DFT results

Formula & Symmetry & Case & Method & Calculated band gap Eg [eV] & experimental value \\
\hline
Mg₂₆ZnSe₂₇ & Fm-3m, no. 225 & - & B3LYP & 2.84 & - \\
Cu2ZnGeTe2S2 & Pmn21 & - & HSEsol & 1.51 & - \\
Mg₃Nb₂O₈ & C2/c, no. 15 & - & DD-RSH-CAM with spin-orbit coupling & 6.95 & - \\
bismuth germanate & I-43d, no. 220 & - & r²SCAN & 4.18 & band gap = 4.1 eV (eulytite, 298 K, approximate) \\
Sr2Pd2Bi3 & C2/m & - & r2SCAN+rVV10 & 0.00 & - \\
Cu₂MgSnTe₄ & I-42m, no. 121 & - & HSE06+D3 & 1.06 & - \\
KCuSe & P6₃/mmc, no. 194 & - & r2SCANh & 1.26 & - \\
Ge₂Te & Cmcm, no. 63 & - & HSE06 & 0.00 & - \\
In2HfO5 & Pnma & - & PBE0 & 3.84 & - \\
Cs8Hg7TcH8F48 & Cm & - & HSE06 & 0.00 & - \\
Y₆F & R-3, no. 148 & spin-restricted & r²SCAN & 0.00 & - \\
NiAl₂S₄ & P-3m1, no. 164 & - & HSE06 & 2.34 & - \\
NaTa₃O₈ & Ibam, no. 72 & - & HSE06 & 4.26 & - \\
Ca₂Ga₂O₅ & Pbca, no. 61 & - & HSE06 & 4.94 & - \\
ZnBe₂Se₃ & Cc, no. 9 & - & HSE06 & 3.53 & - \\
Na2HgO2 & I4/mmm & - & HSE06 & 2.95 & - \\
La₁₂Ni₆Ge & Im-3, no. 204 & - & r²SCAN & 0.00 & - \\
RbAlSiO₄ & Pna2₁, no. 33 & - & DD-RSH-CAM with spin-orbit coupling & 9.18 & - \\
CaSbF₅ & Cc, no. 9 & - & HSE06 & 6.05 & - \\
CaTh(AsO₄)₂ & I-4m2, no. 119 & - & HSE06 & 6.06 & - \\
ordered ZnTe₀.₅Se₀.₅ & P3m1, no. 156 & - & DD-r2SCANH with spin-orbit coupling & 1.52 & ZnTe0.5Se0.5 (alloy, F-43m): band gap = 2.12 eV \\
Sr3Ge2O7 & I4/mmm & - & r²SCAN & 2.32 & - \\
Sc₇Pt₂S₂ & Imm2, no. 44 & - & r²SCAN & 0.00 & - \\
1T-platinum disulfide & - & - & HSE06 & 1.80 & band gap = 0.95 eV \\
FeCo₆Ga₅ & Cmmm, no. 65 & - & r²SCAN & 0.00 & - \\
EuPd₂Al₃ & P6/mmm, no. 191 & - & r²SCAN & 0.00 & - \\
InGeSe₃ & P-31m, no. 162 & - & HSE06 & 1.21 & - \\
Mg₃Se₂S & P-3m1, no. 164 & - & r2SCAN+rVV10 & 2.57 & - \\
Sb₂PSe₂ & C2/m, no. 12 & - & HSE06 & 0.39 & - \\
CaPt₄Ga₂ & I4/mmm, no. 139 & - & r²SCAN & 0.00 & - \\
Cd8GeSi8Sb15 & C2 & - & HSEsol & 0.00 & - \\
Sr₂GeS₄ & P2₁/m, no. 11 & - & HSE06 & 3.44 & - \\